DFT results

According to MACE-MPA-0 (machine-learned potential), Cr2NbB4 (Immm, orthorhombic) has a bulk modulus B0 of 300 GPa.

At the SevenNet-0 (machine-learned potential) level, Pd8Sc (I4/mmm, tetragonal) shows a bulk modulus B0 of 149 GPa.

At the PET-OMat-S (machine-learned potential) level, Fe2LaSi (P63/mmc, hexagonal) shows a bulk modulus B0 of 94 GPa.

At the HSE06 level, NiFr2H4 (I4/mmm, tetragonal) (on the lattice of Fr2PtH4) shows a bulk modulus B0 of 9 GPa.

At the HISS level, BaTiSe3 (Pm-3m) shows a bulk modulus B0 of 72 GPa.

According to SevenNet-0 (machine-learned potential), LuTiTaO6 (P-31c) has a bulk modulus B0 of 157 GPa.

According to PBEsol, Ba2UMgS6 (Fm-3m) has a bulk modulus B0 of 61 GPa.

According to PBEsol, MgPb2STeSe (Cm, monoclinic) has a bulk modulus B0 of 49 GPa.

According to r2SCAN, MgGeTeO6 (P312, trigonal) has a bulk modulus B0 of 140 GPa.

At the PBEsol level, Fe2NiPt (P4/mmm) shows a bulk modulus B0 of 216 GPa.

At the optB88-vdW level, CdTe (Pnma) shows a bulk modulus B0 of 20 GPa. Experiment gives CdTe (zincblende, F-43m) a bulk modulus of 42.4 GPa.

According to BEEF-vdW, Sn2CaTe3 (P-3m1, trigonal) has a bulk modulus B0 of 36 GPa.